Calculated properties

We ran LAK on r2SCAN geometries on an H atom (neighbours Ga at 1.62 Å (which has 3 O), Ga at 1.88 Å (3 O); nearest O at 2.63 and 2.64 Å; H at 2.26 Å) at an O vacancy holding two H (charge 0; as two H on metals; the missing O was bonded to 2 Ga and 1 Zn; nearest metals Ga at 1.7 Å, Ga at 1.9 Å, Zn at 2.0 Å, Zn at 3.8 Å and In at 3.9 Å) in amorphous InGaZnO₄ (remark: such values missed their lab check, which had only other elements; a learned potential made the glass) and found that its quadrupole coupling C_Q of ²H is 0.075 MHz and its field-gradient asymmetry η is 0.24.